formula & case & functional & e²qQ/h of ²⁷Al [MHz] & EFG asymmetry parameter η & Voronoi atomic spin population ρ [electrons] & s-orbital spin population in the atom's PAW sphere [electrons] & N$_d$↑ − N$_d$↓ in the atom's PAW sphere [electrons] \\
\hline
corundum (Al$_2$O$_3$) & defect pair of a substitutional C impurity at the O site and a substitutional Ga impurity at the Al site (C$_{\mathrm{O}}$–Ga$_{\mathrm{Al}}$), charge -1, spin 1/2, about C1 symmetry, nucleus: Al with 5 O at 1.88 to 2.05 Å and 1 C at 1.89 Å, 1.89 Å from the atom with the most spin & HSE06 & -15.6 & 0.18 & 0.014 & -0.002 & 0.005 \\